First-principles data

With r2SCAN, we obtain for the S<sub>Te</sub> defect (site 2 of 2) in ordered CdSe<sub>0.2</sub>Te<sub>0.8</sub> (Cm, no. 8) (1 in 12) a unit-cell edge length a of 7.865 angstrom, a length of lattice vector b of 22.73 angstrom, a cell parameter along the c axis of 4.546 angstrom, an average distance from the dopant site to its 4 nearest neighbors of 2.586 angstrom and a relative variation of the volume per atom of -2.117 %. With PBEsol, we obtain for Y<sub>8</sub>Si<sub>3</sub>Te<sub>3</sub>Se (R-3m, no. 166) a DOS within ~0.4 eV of E<sub>F</sub> of 0.418 states/eV per atom. With r²SCAN+rVV10, we obtain for Hf6MnVN2 (Amm2) a mean atomic volume of 16.4 Å3/atom. With r²SCAN+SOC, we obtain for Ru<sub>2</sub>WV<sub>3</sub> (Cmmm, no. 65) a mean atomic volume of 13.7 Å3/atom. Calculations on the P<sub>O</sub> defect (next to 3 Sn) in Sn<sub>3</sub>Mn<sub>2</sub>O<sub>8</sub> (C2/m, no. 12) (1 in 16) with PBEsol+DMFT yield a highest long-lived on-site d-electron moment in the paramagnetic (PM) phase of 4.859 μ_B and a largest instantaneous d-shell magnetic moment of 4.873 μ_B. Calculations on a (11-20) slab of HfTeH<sub>2</sub> (R3m, no. 160) (8.9 Å film) with sX-LDA yield an E<sub>vac</sub> − E<sub>VBM</sub> of 5.24 eV. Calculations on Pt substituting for Y in AlB2-type YB2 (P6/mmm) (1 in 18) with LDA (remark: doubtful: it includes the strain energy of another functional's geometry) yield a substitution energy of 1.80 eV. With LDA, we obtain for Zn3Mo2O9 (P21/m) (remark: doubtful: it includes the strain energy of another functional's geometry) a formation enthalpy of -2.03 eV/atom. With vdW-DF2, we obtain for a (110) slab of W<sub>5</sub>V<sub>4</sub>Nb (P4/mmm, no. 123) (4.4 Å film) a computed band-gap energy of 0.00 eV. Calculations on a thin (10-11)-oriented layer of vanadium diboride (VB<sub>2</sub>) (about 8 Å thick) with rVV10 yield a DOS within ~0.2 eV of E<sub>F</sub> of 0.380 states/eV per atom. With r2SCAN, we obtain for the Pt<sub>Rh</sub> defect in AlZn<sub>2</sub>Rh<sub>4</sub>Hf (P4/mmm, no. 123) (1 in 16) a DOS within ~0.4 eV of E<sub>F</sub> of 0.203 states/eV per atom. With HSE12s, we obtain for the (0001) surface of MoPt3Ni3 (P63/m) (10.7 Å film) (remark: doubtful: it includes the strain energy of another functional's geometry) a surface energy per unit area of 1.89 J m⁻². Calculations on Ag<sub>6</sub>BaP<sub>2</sub> (P4/mmm, no. 123) with PBEsol yield a DOS within ~0.4 eV of E<sub>F</sub> of 0.284 states/eV per atom. Calculations on a (100) slab of Pt<sub>4</sub>Mo (I4/m, no. 87) (6.2 Å film) with HSE06 yield a computed band-gap energy of 0.00 eV. With BEEF-vdW, we obtain for HfRh6Sb (P4/mmm) a DOS within ~0.4 eV of E<sub>F</sub> of 0.749 states/eV per atom. With r2SCAN, we obtain for the Se<sub>Ge</sub><sup>×</sup> defect in Cs<sub>2</sub>GeSe<sub>4</sub> (P-1, no. 2) (28-atom cell) an average outward breathing displacement of the defect's nearest neighbours of 0.188 angstrom and a largest displacement magnitude among host-lattice atoms of 0.445 angstrom. With PBEsol, we obtain for the V<sub>Se</sub><sup>×</sup> defect (site 5 of 6) in a sheet of SnTiSSe<sub>3</sub> (36-atom cell) (remark: doubtful) an electron work function of 5.45 eV. With r2SCAN, we obtain for Ir substituting for Rh in SrRhPF (P4/nmm) (1 in 8) a DOS within ~0.4 eV of E<sub>F</sub> of 0.431 states/eV per atom. With HSE06, we obtain for a neutral Au-on-Ag antisite in CsAgAu2Se2 (C2/m) (36-atom cell) a computed largest eigenvalue gap in the neighborhood of the Fermi level of 2.341 eV and a computed occupied-unoccupied gap of 2.341 eV. Calculations on the V<sub>Sb</sub><sup>×</sup> defect (site 1 of 4) in AlGa<sub>5</sub>Sb<sub>6</sub> (Pmm2, no. 25) (24-atom cell, from the pure elements) with r²SCAN+D4 (remark: doubtful: it includes the strain energy of another functional's geometry) yield a defect formation energy of 3.36 eV. Calculations on PtWHf<sub>2</sub> (Cmmm, no. 65) with HSEsol yield a computed band-gap energy of 0.00 eV. With vdW-DF3-opt2, we obtain for AlInN2 (P4/mmm) an arithmetic mean of the Voigt and Reuss shear moduli of 133.1 GPa, a VRH Young's modulus of 327.6 GPa, an isotropic Poisson ratio (VRH) of 0.231, a polycrystalline longitudinal sound velocity of 7.649 km s⁻¹, a transverse wave speed c<sub>T</sub> in a polycrystalline solid of 4.527 km s⁻¹ and a θ<sub>D</sub> from elastic constants of 674.3 K. Calculations on a (11-20) slab of Au<sub>2</sub>Pt (P-3m1, no. 164) (7.1 Å film) with HSE06 yield a DOS within ~0.2 eV of E<sub>F</sub> of 0.315 states/eV per atom. Calculations on the (111) surface of L12 Mn3Sb (Pm-3m) (4.3 Å film) with LDA (remark: doubtful: it includes the strain energy of another functional's geometry) yield a surface energy per unit area of 1.29 J m⁻². Calculations on the V<sub>Sc</sub><sup>×</sup> defect (13-fold site) in Sn<sub>2</sub>PtSc<sub>6</sub> (P31m, no. 157) (27-atom cell, from the pure elements) with r2SCAN yield a defect formation energy of 1.82 eV. With r²SCAN+rVV10, we obtain for the Cr<sub>Ti</sub><sup>×</sup> defect in CrTi<sub>3</sub>Te<sub>8</sub> (R-3m, no. 166) (24-atom cell) a DOS within ~0.4 eV of E<sub>F</sub> of 0.355 states/eV per atom, a near-E<sub>F</sub> spin polarization of 20.19 %, a total spin magnetic moment of the cell of 8.056 μ_B and a highest spin magnetic moment among all atomic sites of 3.079 μ_B. Calculations on the (100) surface of RuSn2 (I4/mcm) (9.5 Å film) with r2SCAN yield a DOS within ~0.2 eV of E<sub>F</sub> of 0.727 states/eV per atom. With HSE06, we obtain for a (10-11) slab of Zn<sub>2</sub>MgN<sub>2</sub> (P-3m1, no. 164) (5.1 Å film) a surface energy per unit area of 1.01 J m⁻². Experimentally, GeTe (R3m) has an electron affinity of 4.2 eV (2e+20 carriers per cm³, from Al-Al2O3-GeTe junction, tunnelling). Calculations on a 2D sheet of germanium monotelluride (GeTe) (R-3m, no. 166) (1 layer) with r²SCAN+SOC yield a conduction band minimum below the vacuum level of 3.78 eV. With vdW-DF-C09, we obtain for TiAl<sub>2</sub>PbO<sub>6</sub> (C2/c, no. 15) (remark: doubtful: it includes the strain energy of another functional's geometry) a formation enthalpy of -2.77 eV/atom. With PBEsol, we obtain for Lu substituting for Hf (4-fold site) in Hf3Si2 (P4/mbm) (1 in 24) a DOS within ~0.4 eV of E<sub>F</sub> of 0.668 states/eV per atom. With PET-OMat-S (machine-learned potential), we obtain for NiPt<sub>4</sub>V<sub>5</sub> (P4/mmm, no. 123) a c<sub>44</sub> of 143.8 GPa, an isotropic Poisson ratio (VRH) of 0.273, a polycrystalline longitudinal sound velocity of 5.420 km s⁻¹, a transverse wave speed c<sub>T</sub> in a polycrystalline solid of 3.027 km s⁻¹ and a θ<sub>D</sub> from elastic constants of 417.7 K.